Simulation summary

* tetragonal NiCuAl2 [P4mm]: BLYP ΔE_f -0.35 eV/atom
* TaTi2Si3C6 [P3m1]: GGA-PBE (remark: doubtful: it includes the strain energy of another functional's geometry) ΔE_f -0.12 eV/atom
* orthorhombic InSbSe4 [Cmmm]: GGA-PBE ΔE_f -0.08 eV/atom
* TiTa2WAl8 [Imm2]: PET-OMAD-S (machine-learned potential) ΔE_f -0.22 eV/atom
* rhombohedral Ru4GeSi3 [R3]: SCAN (remark: doubtful: it includes the strain energy of another functional's geometry) ΔE_f -0.58 eV/atom
* orthorhombic CaSnTi2O6 [Pmm2]: GGA-PBEsol ΔE_f -2.83 eV/atom
* triclinic SnSi2GeO8 [P-1]: r²SCAN ΔE_f -2.32 eV/atom
* monoclinic ZrPtSe4 [P2/m]: PET-OMat-S+D3(BJ) (machine-learned potential) ΔE_f -0.76 eV/atom
* trigonal Zn3SeTe2 [P3m1]: GGA-PBEsol ΔE_f -0.47 eV/atom
* cubic Hf3NbC4 [Pm-3m]: MACE-MPA-0 (machine-learned potential) ΔE_f -0.92 eV/atom
* fluorite calcium fluoride: PET-MAD-S 1.6 (machine-learned potential) ΔE_f -4.27 eV/atom [lab value: formation enthalpy = -290.2 kcal/mol (298 K)]
* orthorhombic GaB3P4 [Amm2], ordered Imm2 structure: GGA-PBEsol ΔE_f -0.21 eV/atom
* cubic Mg4TiN4 [P-43m]: GGA-PBE ΔE_f -0.49 eV/atom
* tetragonal NaMnVF6 [P4_2nm]: GGA-PBEsol ΔE_f -2.65 eV/atom
* rhombohedral Al3V3N8 [R-3m]: optB88-vdW (remark: doubtful: it includes the strain energy of another functional's geometry) ΔE_f -1.29 eV/atom
* orthorhombic LiBiMoO6 [Imma]: r2SCAN+rVV10 ΔE_f -1.53 eV/atom
* TaNb [P4/nmm], P4/nmm order with 75% unlike pairs: PET-OMat-S (machine-learned potential) ΔE_f 0.00 eV/atom
* monoclinic Ag3Fe3CrO8 [C2/m]: PBE+U ΔE_f -1.35 eV/atom
* orthorhombic SiZr2GeO8 [Pmm2]: GGA-PBEsol ΔE_f -2.57 eV/atom
* tetragonal potassium hexachlorostannate: PET-OMat-S (machine-learned potential) ΔE_f -1.65 eV/atom [lab value: K2SnCl6 (Fm-3m): formation enthalpy = -1518 kJ/mol (single crystal, 298 K)]
* trigonal InGa3S4 [P3m1]: PET-OMat-S+D3(BJ) (machine-learned potential) ΔE_f -0.67 eV/atom
* monoclinic InGa2Al3P6 [Pm]: PET-OMat-S+D3(BJ) (machine-learned potential) ΔE_f -0.45 eV/atom
* orthorhombic Ca2TiSnO6 [Amm2]: MACE-MPA-0 (machine-learned potential) ΔE_f -2.75 eV/atom
* trigonal Mn2NiSSe2 [P3m1]: GGA-PBEsol ΔE_f -0.31 eV/atom